Computed values

Compound	Case	Functional	Remark	Mean ICOHP per H–O bond, added H with 1 O neighbours [eV]	Mean ICOBI per H–O bond, added H with 1 O neighbours
(101̄0) surface of wurtzite ZnO with 4.5 HCl per nm² adsorbed on the bare surface	1.34 nm² supercell	r2SCAN+rVV10	from a provisional projection	-9.18	0.75
SiO₂(101) (α-cristobalite, 4.9 single silanols per nm² as prepared) after adsorption of HCl to a coverage of 1.2 per nm²	1.63 nm² supercell	r2SCAN+rVV10	from a provisional projection	-7.84	0.61